Simulation summary

According to DFT (r2SCAN), a nearest-neighbor C_O–Ga_Hf pair in hafnium zirconate (No. 7) (ferroelectric orthorhombic phase with alternating (001) planes of Hf and Zr, q = -3, at the O site neighboring 2 Hf at 2.12–2.24 Å and 2 Zr at 2.15–2.26 Å) (remark: such values missed their lab check, which had only other elements) has a Zr 3d binding energy shift relative to defect-free bulk in the initial-state approximation (single atom 2.6 Å from the defect centre) of -1.33 eV, a Zr 3d binding energy shift relative to defect-free bulk in the initial-state approximation (single atom 2.8 Å from the defect centre) of -1.14 eV, a Hf 4f binding energy shift relative to defect-free bulk in the initial-state approximation (single atom 2.8 Å from the defect centre) of -1.13 eV, a Zr 3d binding energy shift relative to defect-free bulk in the initial-state approximation (single atom 3.8 Å from the defect centre) of -0.61 eV and a Zr 3d binding energy shift relative to defect-free bulk in the initial-state approximation (single atom 4.0 Å from the defect centre) of -0.59 eV.